DFT results

When electrons in KAs4O6(N3) in P6/mmm is calculated with HSE06 with spin–orbit coupling, the highest power factor over relaxation time (with a coefficient of at least 100 microvolt per K, 600 K) is 9.9 ×10¹⁰ W/(m K² s). When conduction electrons in zinc telluride (ZnTe) in P63mc is calculated with HSE06 with spin–orbit coupling, the highest power factor over relaxation time (600 K) is 38 ×10¹⁰ W/(m K² s) and the highest power factor over relaxation time (900 K) is 71 ×10¹⁰ W/(m K² s). We ran r2SCAN with spin–orbit coupling on valence-band holes in LuTa3O9 in P21/m and found that its highest power factor over relaxation time (300 K) is 27 ×10¹⁰ W/(m K² s). We ran r2SCAN with spin–orbit coupling on conduction electrons in CaBi2Se4 in R-3m (remark: The undoped crystal's own electrons and holes change the coefficient by 10 μV/K or more up to 10¹⁸ per cm³ at 600 K and up to 10¹⁹ at 900 K, and the second set's often at heavier doping and lower temperature too. Those values hang on the gap, and on giving electrons and holes the same relaxation time. r2SCAN usually makes a gap too narrow. HSE06 gives these bands a gap of 0.58 eV) and found that its highest power factor over relaxation time (with a coefficient of at least 100 microvolt per K, 300 K) is 2.0 ×10¹⁰ W/(m K² s) and its highest power factor over relaxation time (with a coefficient of at least 100 microvolt per K, 900 K) is 10 ×10¹⁰ W/(m K² s). When conduction electrons in AgBSe2 in I-42d is calculated with HSE06 with spin–orbit coupling, the highest power factor over relaxation time (300 K) is 9.1 ×10¹⁰ W/(m K² s), the highest power factor over relaxation time (600 K) is 35 ×10¹⁰ W/(m K² s) and the highest power factor over relaxation time (900 K) is 64 ×10¹⁰ W/(m K² s). We ran r2SCAN with spin–orbit coupling on holes in Mo2TeSe2S in P3m1 (remark: The undoped crystal's own electrons and holes change the coefficient by 10 μV/K or more up to 10²⁰ per cm³ at 300 K, up to 10²⁰ at 600 K and up to 10²¹ at 900 K, and the second set's often at heavier doping and lower temperature too. Those values hang on the overlap, and on giving electrons and holes the same relaxation time. r2SCAN can close a real gap. HSE06 gives these bands no gap) and found that its highest power factor over relaxation time (300 K) is 2.9 ×10¹⁰ W/(m K² s), its highest power factor over relaxation time (600 K) is 5.6 ×10¹⁰ W/(m K² s) and its highest power factor over relaxation time (900 K) is 6.4 ×10¹⁰ W/(m K² s). When conduction electrons in Ga4Se3S in P63mc is calculated with r2SCAN with spin–orbit coupling, the highest power factor over relaxation time (300 K) is 13 ×10¹⁰ W/(m K² s), the highest power factor over relaxation time (600 K) is 41 ×10¹⁰ W/(m K² s) and the highest power factor over relaxation time (900 K) is 75 ×10¹⁰ W/(m K² s). We ran HSE06 with spin–orbit coupling on holes in Ba2YAuO6 in Fm-3m and found that its highest power factor over relaxation time (300 K) is 16 ×10¹⁰ W/(m K² s), its highest power factor over relaxation time (600 K) is 30 ×10¹⁰ W/(m K² s) and its highest power factor over relaxation time (900 K) is 37 ×10¹⁰ W/(m K² s). We ran HSE06 with spin–orbit coupling on valence-band holes in Bi2Sn5S8 in P-3m1 and found that its highest power factor over relaxation time (with a coefficient of at least 100 microvolt per K, 600 K) is 11 ×10¹⁰ W/(m K² s) and its highest power factor over relaxation time (with a coefficient of at least 100 microvolt per K, 900 K) is 19 ×10¹⁰ W/(m K² s). When conduction electrons in Bi2Te3-type indium sesquitelluride in R-3m is calculated with HSE06 with spin–orbit coupling, the highest power factor over relaxation time (600 K) is 1.3 ×10¹⁰ W/(m K² s). When valence-band holes in Rb3(B12H12)Cl in R-3m is calculated with HSE06 with spin–orbit coupling (remark: The holes are so heavy that they may hop rather than move in bands, which the calculation assumes), the highest power factor over relaxation time (300 K) is 12 ×10¹⁰ W/(m K² s), the highest power factor over relaxation time (600 K) is 13 ×10¹⁰ W/(m K² s) and the highest power factor over relaxation time (900 K) is 13 ×10¹⁰ W/(m K² s). When valence-band holes in red copper oxide (Cu2O) in P21/m is calculated with HSE06 with spin–orbit coupling, the highest power factor over relaxation time (with a coefficient of at least 100 microvolt per K, 300 K) is 3.8 ×10¹⁰ W/(m K² s) and the highest power factor over relaxation time (with a coefficient of at least 100 microvolt per K, 600 K) is 13 ×10¹⁰ W/(m K² s).